| Crystal | Symmetry | Case | Method | Result |
|---|---|---|---|---|
| SiGe3O8 | Immm | -2% biaxial strain in the (001) plane | PBE | V/N 9.0 Å^3/atom |
| rhombohedral SnSi₆C₇ | #160 | (112̄0) biaxial strain, ε = +1% | PBE | cell length a 3.187 Å; unit-cell edge length c 55.16 Å; D_calc 3.838 g cm⁻³; mean nearest-neighbor separation 1.920 Å; min. Sn–1NN distance 2.066 Å; first-shell Sn bond distance (max.) 2.238 Å |